Calculated properties

We ran r²SCAN-D4//ωB97X-D3(BJ) on gaseous BiOF (name: fluorooxobismuth) (remark: not checked against measurements) and found that its ionization energy without geometry relaxation is 10.28 eV, its adiabatic ionisation energy is 9.84 eV, its EA_v is 1.59 eV, its adiabatic electron affinity is 1.84 eV and its vertical electron detachment energy of the anion is 1.88 eV.